{"compound": "CaCuRhF₆", "space_group": "P4₂nm", "method": "DFT-HSE06", "calculated least direct gap [eV]": 1.70, "calculated band gap with spin-orbit coupling [eV]": 1.70}
{"compound": "Hg₃ZrS₂F₆", "space_group": "P-3m1", "method": "DFT-r2SCAN", "energy of formation [eV per atom]": -2.28}
{"compound": "Mn₅(SO₄)(OH)₈", "space_group": "P-1", "method": "r2SCAN+U", "calculated band gap [eV]": 2.61}
{"compound": "Na₅Tb₄Si₄O₁₆F", "space_group": "I-4", "method": "DFT-r2SCAN", "distance to the next valence band [eV]": 0.00}
{"compound": "bismuth sulfate", "space_group": "C2/c", "method": "r2SCAN + SOC", "valence spin splitting [meV]": 0.00, "valence spin splitting coefficient α [eV Å]": 0.00, "conduction spin splitting [meV]": 0.00, "conduction spin splitting coefficient α [eV Å]": 0.00}
{"compound": "Ti₃Zn", "space_group": "Pm-3m", "method": "DFT-r2SCAN", "reflectance (450 nm) [%]": 49, "reflectance (550 nm) [%]": 55, "reflectance (633 nm) [%]": 59, "reflectance (650 nm) [%]": 60}
{"compound": "CaFeAl11", "space_group": "C2/m", "method": "DFT-r2SCAN", "elastic constant (C44) [GPa]": 48.3, "elastic constant (C55) [GPa]": 46.0, "elastic constant (C66) [GPa]": 47.8, "elastic constant (C15) [GPa]": 0.4, "elastic constant (C25) [GPa]": -6.5, "elastic constant (C35) [GPa]": 2.9}
{"compound": "Mn₂(AsO₄)(OH)", "space_group": "Pnnm", "method": "r2SCAN+U", "hole mass (along b) [m_e]": 4.0, "hole mass (along c) [m_e]": 7.7, "hole mass (along a) [m_e]": 16}
{"compound": "HfCu₄Si₂", "space_group": "P4₂/mnm", "method": "DFT-r2SCAN", "shear modulus [GPa]": 70.9, "Young's modulus [GPa]": 186, "Poisson ratio": 0.31, "density [g/cm³]": 8.74, "hydrostatic bulk modulus [GPa]": 162, "universal anisotropy index": 0.35}
{"compound": "Rh₅In₄Ga", "space_group": "P4/mmm", "method": "DFT-r2SCAN", "energy of formation [eV per atom]": -0.55}
{"compound": "YAgSeS", "space_group": "Cmm2", "method": "DFT-r2SCAN", "electron density of states mass [m_e]": 0.44, "effective density of conduction states at 300 K [per cm³]": 7.3e+18, "distance to the next conduction band [eV]": 0.39, "hole mass [m_e]": 0.63, "hole density of states mass [m_e]": 0.62, "effective density of valence states at 300 K [per cm³]": 1.2e+19}
{"compound": "Rb2AgBrF3", "space_group": "Amm2", "method": "DFT-r2SCAN", "hole mass (along a) [m_e]": 0.56, "hole mass (along c) [m_e]": 38}
{"compound": "ScPdAuAl", "space_group": "F-43m", "method": "DFT-r2SCAN", "volume [Å³ per atom]": 16.7}
{"compound": "cesium metagermanate", "space_group": "P2₁/c", "method": "r2SCAN shifted to the HSE06 gap", "refractive index at 589 nm (along b)": 1.69, "refractive index at 589 nm (at 33° from c)": 1.69, "refractive index at 589 nm (at 15° from a)": 1.71}
{"compound": "Ra₂Ag₅AmS₆", "space_group": "C2/m", "method": "DFT-r2SCAN", "plasma frequency [eV]": 0.44, "rms Fermi velocity [×10⁵ m/s]": 1.12, "resistivity times mean free path [×10⁻¹⁶ Ω m²]": 338, "lowest plasma frequency [eV]": 0.30, "highest plasma frequency [eV]": 0.63, "resistivity times mean free path along best axis [×10⁻¹⁶ Ω m²]": 191}
{"compound": "Li12Mn2O9", "space_group": "P1", "method": "DFT-HSE06", "sizes of the largest moments within atomic spheres (Mn) [μB]": 3.12}
{"compound": "Zr₂CoCu", "space_group": "P4/mmm", "method": "DFT-r2SCAN", "states at the Fermi level per eV per atom of its element (Zr 4d)": 0.92, "states at the Fermi level per eV per atom of its element (Co 3d)": 0.24, "states at the Fermi level per eV per atom of its element (Cu 3d)": 0.17}
{"compound": "Hf₈Co₃Cu", "space_group": "C222", "method": "DFT-r2SCAN", "net spin moment (with spin-orbit coupling) [μB per formula unit]": 1.01}
{"compound": "HfMnNiAl₅", "space_group": "I4mm", "method": "DFT-r2SCAN", "permittivity at 633 nm (ε1)": 1.9, "permittivity at 633 nm (ε2)": 26}
{"compound": "Y6Cu5Ag", "space_group": "Cmmm", "method": "DFT-r2SCAN", "mean Bader basin volume (Y) [Å³]": 16.8, "mean Bader basin volume (Cu) [Å³]": 25.2, "mean Bader basin volume (Ag) [Å³]": 28.6}
{"compound": "Ti2NiPd", "space_group": "Pm", "method": "DFT-r2SCAN", "largest spin moment within a sphere [μB]": 0.34}
{"compound": "CsMnFeCl₆", "space_group": "P312", "method": "r2SCAN+U+rVV10", "energy above hull [meV/atom]": 43, "density [g/cm³]": 2.76}
{"compound": "GaSnIrS₂", "space_group": "Cm", "method": "DFT-r2SCAN", "electrons per atom (filled shells, Ga 4s)": 1.2, "band centre from the valence band top (filled shells, Ga 4s) [eV]": -6.06, "electrons per atom (filled shells, Ga 4p)": 1.7, "electrons per atom (filled shells, Sn 5s)": 1.4, "band centre from the valence band top (filled shells, Sn 5s) [eV]": -7.12, "electrons per atom (filled shells, Sn 5p)": 2.2}
{"compound": "TiMnCo₂Ir₂Al₂", "space_group": "P-4m2", "method": "DFT-r2SCAN", "energy of formation [eV per atom]": -0.77}
{"compound": "Ce₂Rh₂Ga", "space_group": "C2/c", "method": "DFT-r2SCAN", "nearest neighbours (Rh–Ga) [Å]": 2.58, "nearest neighbours (Ce–Rh) [Å]": 2.75}
{"compound": "C₇H₇BrO₂", "space_group": "P2₁", "method": "r2SCAN+rVV10 shifted to the HSE06 gap", "refractive index at 589 nm (at 3° from c)": 1.66, "refractive index at 589 nm (along b)": 1.73, "refractive index at 589 nm (nearly perpendicular to the bc plane)": 1.78}
{"compound": "MnTiF₆·6H₂O", "space_group": "R-3", "method": "r2SCAN+U+rVV10", "mean Bader charge (Mn) [e]": 1.63, "mean Bader charge (Ti) [e]": 2.59, "mean Bader charge (O) [e]": -1.26, "mean Bader charge (H) [e]": 0.64, "mean Bader charge (F) [e]": -0.72}
{"compound": "BaIn₂P₂", "space_group": "R-3m", "method": "r2SCAN + SOC", "valence spin splitting [meV]": 0.00, "valence spin splitting coefficient α [eV Å]": 0.00, "conduction spin splitting [meV]": 0.00, "conduction spin splitting coefficient α [eV Å]": 0.00}
{"compound": "La₂PtGa₂", "space_group": "C2/m", "method": "DFT-r2SCAN", "elastic constant (C46) [GPa]": 2.4}
{"compound": "CaNi₂Ge", "space_group": "Pmmn", "method": "DFT-r2SCAN", "states at the Fermi level [per eV per atom]": 0.43}
{"compound": "RbKIn₂Br₄", "space_group": "P2/m", "method": "r2SCAN+rVV10", "quadrupole coupling size (K) [MHz]": 0.297, "highest NQR line (K) [MHz]": 0.168}
{"compound": "PdAuSe₄", "space_group": "C2/m", "method": "DFT-r2SCAN", "interband ε2 (0.5 eV)": 78, "interband ε2 (0.75 eV)": 74, "interband ε2 (1 eV)": 59, "interband ε2 (1.25 eV)": 41, "interband ε2 (1.5 eV)": 30, "interband ε2 (2 eV)": 19}